formula	symmetry	case	theory	result
AgInGeTe4	I-4	-	r2SCAN	c33 35.39 GPa; c44 19.30 GPa; maximum zone-centre vibrational frequency of the computational cell 224.8 1/cm; Hill-averaged Poisson ratio 0.289; vL (polycrystal) 2.746 km s⁻¹; transverse acoustic velocity vT in polycrystalline form 1.496 km s⁻¹
Ta4GaC2P	P-6m2	-	PBEsol	c33 337.0 GPa; c44 187.2 GPa; Hill-averaged Poisson ratio 0.255; vL (polycrystal) 5.584 km s⁻¹; transverse acoustic velocity vT in polycrystalline form 3.205 km s⁻¹; Debye temperature from elastic constants 443.5 K
Co2HfSi2	I4/mmm	at 2 GPa	PBEsol	c33 369.9 GPa; c44 124.5 GPa; Hill-averaged Poisson ratio 0.269; vL (polycrystal) 6.394 km s⁻¹; transverse acoustic velocity vT in polycrystalline form 3.595 km s⁻¹; Debye temperature from elastic constants 508.6 K
Y2ZnGeO6	R3	-	HISS+SOC	c33 139.5 GPa; c44 62.91 GPa; Hill-averaged Poisson ratio 0.285; vL (polycrystal) 6.153 km s⁻¹; transverse acoustic velocity vT in polycrystalline form 3.376 km s⁻¹; Debye temperature from elastic constants 499.6 K
InGa4As3Sb2	R3m	-	PBEsol	c33 116.8 GPa; c44 29.65 GPa; Hill-averaged Poisson ratio 0.264; theoretical Vickers hardness (Hv, empirical model) 4.890 GPa; vL (polycrystal) 4.292 km s⁻¹; transverse acoustic velocity vT in polycrystalline form 2.431 km s⁻¹
NaGaGe	P6_3/mmc	-	PBEsol	c33 31.71 GPa; c44 10.32 GPa; Hill-averaged Poisson ratio 0.223; vL (polycrystal) 4.119 km s⁻¹; transverse acoustic velocity vT in polycrystalline form 2.460 km s⁻¹; Debye temperature from elastic constants 284.6 K
Ta3Cu2	I4/mmm	-	PBEsol	c33 304.1 GPa; c44 81.65 GPa; Hill-averaged Poisson ratio 0.337; vL (polycrystal) 4.498 km s⁻¹; transverse acoustic velocity vT in polycrystalline form 2.230 km s⁻¹; Debye temperature from elastic constants 300.1 K
CaRuSn	P4/nmm	-	PBEsol	c33 87.88 GPa; c44 18.25 GPa; orientationally averaged unscreened plasma frequency 2.093 eV; in-plane Drude plasma frequency 2.419 eV; unscreened plasma frequency along c 1.198 eV; directionally averaged resistivity–mean free path product 39.25 10⁻¹⁶ Ω m²